compound & space group & case & method & mean outward displacement of first-shell atoms from the defect site [Å] & greatest distance moved by any host atom [Å] \\
\hline
Pd$_{5}$Au$_{2}$Cu & #55 & neutral V$_{Pd}$ (site 3 of 3), 32-atom simulation cell & DFT (r2SCAN) & -0.036 & 0.111 \\